First-principles data

Fe1 Ir7 in Fm-3m (P = 5 GPa) was studied in SevenNet-l3i5 (machine-learned potential) (remark: not the ground state), where its frequency of the lowest Γ-point optical mode (negative values denote imaginary frequencies) equals 66.98 cm⁻¹.
Cu2 Ta1 Ti1 in P-6m2 was studied in GGA-PBEsol, where its frequency of the lowest Γ-point optical mode (negative values denote imaginary frequencies) equals 67.17 cm⁻¹.